Relaxed structures from a DFT study of Si on C's site next to interstitial C in C (Fd-3m)

They can include metastable forms and reference structures, such as a clean host or a free molecule. Learned potentials proposed many of the starting structures, and made any amorphous part.

A periodic cell (C256Si, charge +1, net moment 1 μB), relaxed in HSE06:
257
Lattice="-7.0907 7.0907 7.0907 7.0907 -7.0907 7.0907 7.0907 7.0907 -7.0907" pbc="T T T"
C 7.091 7.071 -7.058
C 6.201 6.191 -6.187
C 7.086 5.312 -5.311
C 5.313 7.082 -5.307
C 7.971 6.205 -4.428
C 6.2 7.972 -4.424
C 4.426 9.746 -4.424
C 5.314 5.312 -3.546
C 8.853 5.326 -3.548
C 3.542 7.088 -3.543
C 7.087 7.087 -3.546
C 5.314 8.859 -3.545
C 2.656 2.671 -2.652
C 6.202 2.661 -2.661
C 9.745 2.661 -2.658
C 4.43 4.43 -2.657
C 7.975 4.428 -2.664
C 2.662 6.208 -2.652
C 6.202 6.197 -2.665
C 4.427 7.973 -2.663
C 3.543 1.774 -1.77
C 7.089 1.779 -1.778
C 5.318 3.542 -1.775
C 8.862 3.545 -1.772
C 3.552 5.318 -1.763
C 7.091 5.306 -1.784
C 1.772 7.098 -1.763
C 5.316 7.083 -1.784
C 3.538 8.862 -1.784
C 10.608 1.768 -1.735
C 1.838 3.538 -1.668
C 2.662 0.889 -0.878
C 9.729 0.887 -0.863
C 4.434 2.661 -0.882
C 7.974 2.658 -0.885
C 6.205 4.423 -0.894
C 9.749 4.427 -0.882
C 4.436 6.203 -0.888
C 7.981 6.185 -0.91
C 2.657 7.982 -0.888
C 6.204 7.964 -0.913
C 4.419 9.75 -0.913
C 2.64 11.526 -0.91
C 0.881 13.295 -0.882
C 13.293 0.856 -0.825
C 0.932 2.645 -0.791
C 11.492 2.658 -0.825
C 2.698 4.44 -0.833
C 0.894 6.244 -0.833
C 3.546 0.004 -0.004
C 10.631 -0.005 0.012
C 5.32 1.774 -0.002
C 8.851 1.77 0.014
C 12.401 1.765 0.038
C 3.569 3.544 0.03
C 7.091 3.541 -0.002
C 10.616 3.546 0.033
C 1.784 5.329 0.034
C 5.323 5.304 -0.011
C 8.864 5.312 -0.005
C -0.001 7.114 0.03
C 3.546 7.092 -0.002
C 7.098 7.061 -0.045
C 1.759 8.869 -0.011
C 5.309 8.854 -0.041
C 3.515 10.643 -0.045
C 1.766 12.41 -0.005
C 1.801 1.765 0.052
C 0.008 3.554 0.055
C 2.651 -0.879 0.881
C 0.891 0.878 0.912
C 4.433 0.889 0.885
C 7.967 0.885 0.889
C 11.514 0.878 0.906
C -0.888 2.658 0.916
C 2.679 2.657 0.917
C 6.205 2.657 0.887
C 9.736 2.656 0.904
C 0.895 4.441 0.919
C 4.447 4.43 0.899
C 7.978 4.425 0.884
C -0.888 6.225 0.917
C 2.668 6.214 0.902
C 6.209 6.179 0.856
C 0.885 7.992 0.899
C 4.434 7.98 0.87
C -0.888 9.751 0.887
C 2.633 9.755 0.856
C 0.879 11.524 0.884
C 5.334 7.064 1.735
C 3.518 8.88 1.735
C 1.772 -0.003 1.782
C 5.32 0.003 1.763
C 8.857 -0.008 1.775
C 0.001 1.768 1.79
C 3.558 1.771 1.786
C 7.087 1.77 1.775
C 10.627 1.768 1.784
C -1.777 3.546 1.79
C 1.782 3.547 1.792
C 5.327 3.544 1.779
C 8.857 3.541 1.78
C 0.001 5.328 1.792
C 3.554 5.321 1.782
C 7.096 5.308 1.766
C -1.775 7.103 1.786
C 1.775 7.1 1.782
C -0.002 8.872 1.779
C -1.776 10.633 1.775
C 1.763 10.642 1.766
C 4.432 -0.888 2.649
C 2.635 -2.634 2.654
C 7.961 -0.897 2.658
C 11.516 -0.894 2.664
C 2.665 0.882 2.663
C 6.204 0.884 2.658
C 9.742 0.88 2.664
C 0.89 2.657 2.668
C 4.441 2.657 2.665
C 7.972 2.656 2.661
C -0.888 4.435 2.668
C 2.666 4.434 2.668
C 6.21 4.429 2.659
C 9.75 4.426 2.663
C -2.663 6.211 2.663
C 0.888 6.212 2.668
C 4.441 6.205 2.661
C -0.889 7.987 2.665
C 2.659 7.987 2.661
C 0.883 9.755 2.659
C -0.89 11.518 2.661
C 3.515 -3.511 3.531
C 10.632 -3.546 3.547
C 5.328 -1.788 3.532
C 3.551 -0.005 3.543
C 7.09 -0.004 3.547
C 1.778 1.769 3.546
C 5.323 1.77 3.546
C 8.857 1.769 3.545
C -0.001 3.544 3.547
C 3.553 3.545 3.547
C 7.09 3.543 3.544
C 10.632 3.542 3.545
C -1.777 5.324 3.546
C 1.769 5.315 3.549
C 5.323 5.317 3.545
C 8.871 5.308 3.542
C -0.001 7.098 3.547
C -1.776 8.869 3.546
C 1.771 8.869 3.545
C -0.002 10.635 3.544
C 8.86 -1.776 3.561
C 3.531 7.076 3.557
C 7.163 -3.473 4.198
C 4.436 -2.662 4.441
C 2.662 -0.89 4.426
C 6.216 -0.889 4.439
C 0.889 0.881 4.424
C 4.439 0.882 4.427
C 7.975 0.885 4.434
C -0.889 2.656 4.424
C 2.666 2.656 4.426
C 6.206 2.657 4.429
C 9.742 2.657 4.426
C -2.665 4.435 4.424
C 0.885 4.43 4.426
C 4.437 4.431 4.431
C 7.973 4.43 4.427
C -0.889 6.212 4.426
C 2.648 6.194 4.431
C 6.206 6.2 4.433
C -2.664 7.985 4.427
C 0.885 7.983 4.431
C 4.36 7.905 4.527
C 8.074 -2.562 4.625
C 6.272 -4.364 4.794
C 3.548 -1.771 5.322
C 1.779 -0.008 5.305
C 5.319 -0.002 5.321
C 0.001 1.767 5.302
C 3.557 1.768 5.306
C 7.087 1.773 5.316
C -1.779 3.547 5.302
C 1.777 3.544 5.305
C 5.324 3.544 5.313
C 8.851 3.546 5.306
C -3.553 5.324 5.305
C -0.002 5.323 5.305
C 3.548 5.314 5.316
C 7.09 5.317 5.318
C -5.317 7.094 5.322
C -1.777 7.102 5.306
C 1.768 7.094 5.316
C 7.083 -1.707 5.423
C 5.313 7.063 5.356
C 7.139 -5.358 5.465
C 5.278 -3.497 5.465
C 4.434 -0.883 6.213
C 2.674 0.881 6.181
C 6.206 0.889 6.209
C 0.893 2.654 6.177
C 4.442 2.657 6.192
C 7.968 2.66 6.197
C -0.892 4.438 6.177
C 2.664 4.429 6.191
C 6.203 4.429 6.206
C -2.665 6.22 6.18
C 0.883 6.21 6.19
C 4.432 6.184 6.227
C -0.888 7.988 6.192
C 6.19 -2.613 6.3
C 1.795 1.76 7.045
C -0.001 3.545 7.049
C -1.786 5.341 7.045
C 5.31 -1.744 7.143
C 3.549 0.001 7.087
C 5.319 1.774 7.089
C 3.56 3.542 7.069
C 7.086 3.545 7.089
C 1.776 5.322 7.067
C 5.316 5.306 7.104
C -0.004 7.106 7.069
C 0.92 0.842 7.888
C -0.9 2.645 7.9
C 2.687 2.653 7.932
C 0.893 4.438 7.928
C -2.704 4.465 7.888
C -0.892 6.232 7.932
C 4.424 -2.654 8.003
C 2.666 -0.894 7.971
C 4.434 0.888 7.976
C 4.43 4.422 7.98
C 2.653 6.198 7.978
C 0.048 1.689 8.718
C -1.856 3.593 8.718
C 1.782 -0.012 8.844
C 1.809 3.54 8.787
C -3.558 5.328 8.844
C -0.005 5.355 8.787
C 3.542 -1.773 8.873
C 3.548 1.775 8.854
C 3.537 5.311 8.866
C 0.934 2.581 9.549
C -0.965 4.48 9.549
C -0.759 0.788 9.623
C -2.758 2.786 9.623
C 0.911 -0.91 9.745
C 2.657 0.887 9.739
C 4.429 2.659 9.749
C 2.648 4.416 9.749
C -0.122 3.424 10.02
C 0.034 -0.03 10.622
C 3.54 0.006 10.634
Si -1.704 1.842 10.625
C 1.757 1.783 10.623
C 2.655 -0.883 11.517
C 0.883 0.891 11.532

A periodic cell (C256Si), relaxed in HSE06:
257
Lattice="-7.0907 7.0907 7.0907 7.0907 -7.0907 7.0907 7.0907 7.0907 -7.0907" pbc="T T T"
C 7.089 7.069 -7.054
C 6.201 6.188 -6.184
C 7.086 5.31 -5.31
C 5.311 7.08 -5.305
C 7.972 6.203 -4.428
C 6.2 7.971 -4.424
C 4.425 9.745 -4.424
C 5.313 5.311 -3.545
C 8.855 5.324 -3.549
C 3.54 7.085 -3.541
C 7.087 7.086 -3.547
C 5.313 8.859 -3.545
C 6.201 2.662 -2.662
C 9.747 2.661 -2.659
C 4.428 4.43 -2.656
C 7.975 4.427 -2.664
C 6.202 6.196 -2.666
C 4.426 7.972 -2.664
C 2.66 6.205 -2.65
C 3.536 1.78 -1.773
C 7.088 1.779 -1.778
C 5.316 3.542 -1.775
C 8.863 3.544 -1.773
C 3.553 5.318 -1.759
C 7.091 5.305 -1.786
C 1.772 7.099 -1.759
C 5.316 7.083 -1.785
C 3.537 8.862 -1.785
C 10.61 1.768 -1.733
C 1.841 3.564 -1.665
C 2.659 0.893 -0.879
C 9.729 0.887 -0.864
C 4.433 2.662 -0.881
C 7.975 2.657 -0.885
C 6.205 4.422 -0.894
C 9.751 4.426 -0.883
C 4.437 6.203 -0.888
C 7.981 6.183 -0.913
C 2.658 7.983 -0.888
C 6.204 7.963 -0.916
C 4.417 9.75 -0.916
C 2.638 11.527 -0.913
C 13.295 0.851 -0.818
C 0.931 2.65 -0.793
C 11.487 2.659 -0.818
C 2.706 4.439 -0.822
C 0.893 6.252 -0.822
C 3.544 0.005 -0.006
C 10.63 -0.006 0.012
C 5.319 1.774 -0.003
C 8.85 1.77 0.014
C 12.399 1.763 0.042
C 3.573 3.548 0.036
C 7.091 3.541 -0.002
C 10.614 3.544 0.037
C 1.787 5.333 0.039
C 5.325 5.304 -0.01
C 8.865 5.311 -0.007
C 0.002 7.119 0.036
C 3.547 7.093 -0.001
C 7.099 7.059 -0.049
C 1.759 8.87 -0.01
C 5.308 8.854 -0.046
C 3.513 10.644 -0.049
C 1.765 12.411 -0.007
C 1.798 1.769 0.05
C 0.008 3.554 0.055
C 2.652 -0.879 0.88
C 0.891 0.879 0.912
C 4.433 0.888 0.885
C 7.967 0.883 0.889
C 11.513 0.877 0.908
C -0.888 2.658 0.917
C 2.68 2.658 0.918
C 6.206 2.657 0.887
C 9.733 2.656 0.907
C 0.896 4.442 0.92
C 4.45 4.43 0.903
C 7.978 4.425 0.883
C -0.888 6.226 0.918
C 2.669 6.215 0.905
C 6.21 6.179 0.855
C 0.884 7.996 0.903
C 4.435 7.98 0.868
C 2.634 9.755 0.855
C 0.879 11.524 0.883
C 5.335 7.066 1.735
C 3.52 8.881 1.735
C 1.773 -0.003 1.781
C 5.321 0 1.762
C 8.854 -0.012 1.776
C 0 1.768 1.79
C 3.558 1.77 1.786
C 7.087 1.768 1.774
C 10.625 1.766 1.786
C -1.778 3.546 1.79
C 1.783 3.547 1.792
C 5.329 3.544 1.781
C 8.855 3.541 1.781
C 0.001 5.329 1.792
C 3.557 5.322 1.784
C 7.096 5.309 1.765
C -1.775 7.104 1.786
C 1.776 7.102 1.784
C -0.002 8.875 1.781
C 1.764 10.642 1.765
C 4.438 -0.895 2.649
C 2.638 -2.636 2.653
C 7.959 -0.903 2.659
C 11.513 -0.896 2.665
C 2.667 0.88 2.663
C 6.205 0.881 2.658
C 9.74 0.877 2.665
C 0.89 2.657 2.668
C 4.442 2.656 2.665
C 7.971 2.655 2.662
C -0.889 4.436 2.668
C 2.667 4.434 2.669
C 6.211 4.429 2.66
C 9.748 4.427 2.663
C 0.888 6.213 2.669
C 4.442 6.207 2.662
C -0.89 7.988 2.665
C 2.661 7.988 2.662
C 0.884 9.757 2.66
C -0.89 11.517 2.662
C 3.519 -3.513 3.529
C 10.627 -3.545 3.547
C 5.342 -1.803 3.524
C 3.555 -0.009 3.541
C 7.09 -0.008 3.547
C 1.779 1.768 3.545
C 5.325 1.767 3.545
C 8.856 1.768 3.546
C -0.001 3.544 3.546
C 3.554 3.544 3.547
C 7.09 3.543 3.545
C 10.631 3.542 3.544
C -1.778 5.325 3.545
C 1.77 5.316 3.549
C 5.324 5.318 3.546
C 8.869 5.31 3.541
C -0.001 7.1 3.547
C -1.778 8.87 3.545
C 1.773 8.87 3.546
C -0.002 10.635 3.545
C 8.852 -1.783 3.573
C 3.533 7.079 3.559
C 7.154 -3.481 4.212
C 9.736 -4.41 4.439
C 4.445 -2.67 4.44
C 2.665 -0.893 4.426
C 6.226 -0.899 4.439
C 0.89 0.879 4.423
C 4.443 0.878 4.426
C 7.975 0.883 4.434
C -0.89 2.656 4.422
C 2.668 2.655 4.424
C 6.207 2.656 4.429
C 9.741 2.657 4.425
C -2.667 4.436 4.423
C 0.885 4.431 4.424
C 4.438 4.431 4.43
C 7.972 4.43 4.426
C -0.891 6.213 4.424
C 2.649 6.195 4.43
C 6.206 6.202 4.432
C -2.668 7.988 4.426
C 0.885 7.984 4.43
C 4.363 7.909 4.523
C 8.074 -2.562 4.655
C 6.266 -4.37 4.809
C 3.554 -1.775 5.319
C 1.781 -0.01 5.303
C 5.325 -0.009 5.318
C 0.001 1.766 5.299
C 3.559 1.766 5.304
C 7.087 1.771 5.316
C -1.78 3.547 5.299
C 1.778 3.543 5.303
C 5.324 3.543 5.312
C 8.85 3.546 5.305
C -3.556 5.326 5.303
C -0.003 5.324 5.303
C 3.548 5.314 5.316
C 7.089 5.318 5.318
C -1.78 7.105 5.304
C 1.768 7.094 5.316
C 7.109 -1.703 5.426
C 5.313 7.065 5.357
C 7.124 -5.358 5.469
C 5.278 -3.512 5.469
C 4.438 -0.886 6.212
C 2.675 0.879 6.178
C 6.207 0.888 6.209
C 0.893 2.653 6.174
C 4.443 2.657 6.19
C 7.967 2.66 6.196
C -0.893 4.439 6.174
C 2.665 4.429 6.188
C 6.202 4.43 6.205
C -2.667 6.221 6.178
C 0.883 6.211 6.188
C 4.432 6.184 6.227
C 7.971 6.206 6.208
C -0.889 7.989 6.19
C 6.195 -2.614 6.298
C 1.795 1.759 7.042
C -0.002 3.544 7.045
C -1.787 5.341 7.042
C 5.314 -1.747 7.141
C 3.55 -0.001 7.085
C 5.319 1.774 7.088
C 3.561 3.541 7.066
C 7.086 3.546 7.088
C 1.776 5.322 7.064
C 5.315 5.305 7.105
C -0.005 7.107 7.066
C 0.917 0.839 7.882
C -0.903 2.643 7.892
C 2.687 2.655 7.928
C 0.893 4.439 7.922
C -2.707 4.463 7.882
C -0.891 6.233 7.928
C 4.424 -2.654 8.003
C 2.666 -0.893 7.97
C 4.433 0.888 7.976
C 6.202 2.661 7.978
C 4.428 4.422 7.98
C 2.651 6.197 7.978
C 0.047 1.689 8.707
C -1.856 3.593 8.707
C 1.78 -0.011 8.841
C 1.806 3.537 8.78
C -3.556 5.326 8.841
C -0.009 5.352 8.779
C 3.542 -1.772 8.872
C 3.545 1.776 8.852
C 5.313 3.542 8.865
C 3.533 5.309 8.867
C 0.919 2.586 9.529
C -0.96 4.465 9.529
C -0.762 0.792 9.619
C -2.754 2.784 9.619
C 0.909 -0.907 9.744
C 2.65 0.893 9.739
C 4.426 2.66 9.749
C 4.425 -0.878 9.753
C 2.641 4.414 9.75
C -0.107 3.439 10.02
C 0.032 -0.026 10.62
C 3.536 0.01 10.632
C 1.741 1.797 10.615
Si -1.688 1.858 10.633
C 2.652 -0.88 11.516
C 0.875 0.9 11.531
C 1.77 0.009 12.41

A periodic cell (C256Si, charge -2), relaxed in HSE06:
257
Lattice="-7.0907 7.0907 7.0907 7.0907 -7.0907 7.0907 7.0907 7.0907 -7.0907" pbc="T T T"
C 7.088 5.321 -5.317
C 5.321 7.092 -5.321
C 6.207 4.43 -4.429
C 4.443 6.213 -4.431
C 6.201 7.979 -4.435
C 3.556 10.624 -3.551
C 3.552 3.553 -3.538
C 5.323 5.32 -3.544
C 3.562 7.106 -3.543
C 7.083 7.096 -3.546
C 4.438 4.434 -2.657
C 7.981 4.43 -2.667
C 2.684 6.235 -2.654
C 6.206 6.204 -2.658
C 4.438 7.983 -2.658
C 2.661 9.744 -2.663
C 2.677 2.665 -2.636
C 3.551 1.777 -1.768
C 5.323 3.533 -1.783
C 8.88 3.54 -1.784
C 1.783 3.571 -1.764
C 3.554 5.326 -1.769
C 7.094 5.305 -1.782
C 1.785 7.108 -1.761
C 5.321 7.091 -1.768
C 3.54 8.868 -1.778
C 1.776 10.625 -1.771
C 4.435 2.653 -0.889
C 7.989 2.651 -0.899
C 2.666 4.439 -0.878
C 6.207 4.405 -0.906
C 0.894 6.233 -0.866
C 4.44 6.198 -0.882
C 7.972 6.189 -0.895
C 2.669 7.983 -0.874
C 6.2 7.978 -0.879
C 0.894 9.743 -0.874
C 4.408 9.756 -0.904
C 3.533 0.017 -0.013
C 7.092 0.012 -0.01
C 1.757 1.778 -0.014
C 5.321 1.773 -0.006
C 8.874 1.765 -0.01
C 12.408 1.771 -0.016
C 3.544 3.534 -0.003
C 7.099 3.527 -0.013
C 1.775 5.325 0.008
C 5.322 5.27 -0.027
C 8.867 5.307 -0.003
C 0.008 7.107 0.018
C 3.554 7.091 0.017
C 7.089 7.062 -0.004
C 1.787 8.869 0.015
C 5.289 8.883 -0.02
C 0.002 10.619 0.017
C 6.201 6.117 0.845
C 2.639 -0.858 0.878
C 6.204 -0.854 0.871
C 9.752 -0.886 0.891
C 0.87 0.892 0.874
C 4.426 0.895 0.878
C 7.985 0.891 0.879
C 11.526 0.883 0.878
C 6.209 2.648 0.879
C 2.647 2.653 0.878
C 9.762 2.651 0.874
C 0.883 4.432 0.887
C 4.425 4.4 0.879
C 7.987 4.404 0.877
C -0.885 6.219 0.9
C 2.661 6.195 0.897
C 0.899 7.983 0.902
C 4.453 7.965 0.913
C -0.883 9.741 0.901
C 2.675 9.761 0.898
C 0.885 11.523 0.89
C 5.289 6.901 1.735
C 10.651 -1.763 1.781
C 3.519 -1.719 1.756
C 7.1 -1.724 1.763
C 1.755 0.016 1.764
C 5.315 0.019 1.766
C 8.873 0.012 1.771
C -0.01 1.773 1.765
C 3.536 1.772 1.767
C 7.096 1.771 1.767
C 10.645 1.77 1.765
C 1.756 3.528 1.771
C 5.317 3.523 1.768
C 8.876 3.527 1.764
C -0.001 5.321 1.775
C 3.514 5.259 1.774
C 7.102 5.266 1.761
C -1.772 7.096 1.781
C 1.788 7.093 1.786
C 0.008 8.863 1.783
C 3.599 8.888 1.817
C -1.773 10.626 1.787
C 1.776 10.648 1.778
C 6.222 -2.569 2.641
C 2.634 -2.609 2.658
C 9.775 -2.625 2.665
C 0.873 -0.872 2.658
C 4.423 -0.854 2.653
C 7.993 -0.854 2.659
C 2.647 0.893 2.656
C 6.207 0.895 2.657
C 9.761 0.893 2.656
C 4.425 2.647 2.658
C 7.984 2.648 2.655
C -2.651 2.654 2.655
C 0.871 2.65 2.656
C -0.889 4.43 2.657
C 2.632 4.393 2.658
C 6.204 4.395 2.659
C 9.77 4.405 2.656
C 4.379 6.096 2.652
C 8.018 6.117 2.663
C 0.887 6.198 2.664
C 6.133 7.498 2.73
C -0.883 7.979 2.663
C 2.686 7.972 2.687
C -2.659 9.748 2.667
C 0.896 9.751 2.662
C 3.523 -3.462 3.532
C 1.756 -1.747 3.541
C 5.32 -1.726 3.543
C 3.537 0.016 3.544
C 7.098 0.019 3.548
C -1.771 1.772 3.544
C 1.76 1.77 3.547
C 5.317 1.77 3.547
C 8.87 1.773 3.543
C -0.014 3.535 3.545
C 3.531 3.52 3.55
C 7.095 3.523 3.547
C -1.774 5.32 3.541
C 8.891 5.27 3.541
C 0.003 7.092 3.542
C -1.772 8.863 3.544
C 1.788 8.862 3.546
C 0.006 10.634 3.543
C 7.185 -3.374 3.604
C 8.901 -1.717 3.556
C 1.742 5.277 3.55
C 5.306 5.252 3.558
C 7.129 6.901 3.575
C 3.484 6.989 3.574
C 5.283 8.187 3.58
C 6.268 -4.193 4.448
C 4.426 -2.605 4.437
C 2.65 -0.869 4.433
C 6.21 -0.854 4.44
C 0.877 0.888 4.435
C 4.429 0.893 4.435
C 7.985 0.895 4.438
C 2.646 2.646 4.437
C 6.206 2.647 4.438
C -0.895 2.657 4.432
C -2.661 4.434 4.425
C 0.864 4.412 4.431
C 4.42 4.391 4.444
C 7.985 4.4 4.439
C 2.611 6.133 4.437
C -0.887 6.213 4.421
C -2.66 7.983 4.425
C 0.894 7.973 4.428
C -0.882 9.745 4.424
C 2.685 9.749 4.412
C 8.032 -2.551 4.465
C 6.212 6.096 4.484
C 4.357 7.766 4.506
C 5.332 -3.462 5.34
C 3.543 -1.746 5.321
C 7.107 -1.719 5.344
C 1.765 0.003 5.321
C 5.319 0.016 5.326
C -0.009 1.771 5.325
C 3.54 1.767 5.323
C 7.096 1.772 5.328
C 1.757 3.531 5.327
C 5.313 3.52 5.333
C -1.78 3.553 5.311
C -3.549 5.326 5.309
C -0.009 5.328 5.303
C 3.529 5.275 5.334
C 7.09 5.259 5.349
C -1.775 7.106 5.301
C 1.768 7.072 5.316
C 3.569 8.828 5.295
C 0.007 8.861 5.309
C 5.29 6.989 5.379
C 4.452 -4.432 6.178
C 7.965 -4.42 6.189
C 2.666 -2.658 6.197
C 6.205 -2.609 6.23
C 4.431 -0.869 6.214
C 2.655 0.89 6.208
C 6.208 0.893 6.217
C 4.426 2.646 6.217
C 0.87 2.656 6.215
C -4.44 4.439 6.197
C 2.647 4.41 6.216
C 6.205 4.393 6.231
C -0.892 4.466 6.179
C -2.664 6.235 6.179
C 0.882 6.205 6.202
C 7.966 6.195 6.203
C -4.444 7.983 6.194
C -0.883 7.984 6.193
C 2.667 7.965 6.197
C 6.176 7.972 6.177
C 4.426 6.133 6.252
C 3.556 -3.55 7.074
C 7.086 -3.533 7.087
C 5.323 -1.747 7.107
C 3.543 0.003 7.099
C 1.761 1.759 7.102
C 5.317 1.77 7.104
C 3.537 3.531 7.107
C -3.554 3.571 7.08
C -0.022 3.582 7.068
C -5.326 5.325 7.089
C 1.769 5.318 7.094
C 5.313 5.277 7.121
C -1.783 5.374 7.053
C 3.548 7.072 7.096
C 7.078 7.093 7.075
C -1.011 2.799 7.873
C -2.692 4.54 7.922
C 6.201 -4.43 7.967
C 4.44 -2.66 7.973
C 2.668 -0.902 7.982
C 0.907 0.832 7.957
C 4.428 0.888 7.987
C 2.649 2.656 7.993
C 0.882 4.449 7.981
C 4.433 4.412 7.999
C 6.2 6.198 7.976
C -1.831 3.717 8.769
C 5.321 -3.547 8.857
C 3.554 -1.786 8.86
C 1.777 -0.028 8.865
C 3.539 1.771 8.872
C 1.795 3.582 8.885
Si -0.236 1.814 9.099
C 4.431 -0.887 9.749
C -2.675 2.898 9.686
C 2.652 0.887 9.754
C 0.99 2.799 9.874
C -1.549 2.373 10.412
C 3.54 0 10.633
C 1.792 1.793 10.665
C 2.655 -0.892 11.514
C 0.859 0.874 11.501
C 1.756 0 12.4
C -0.044 1.798 12.355
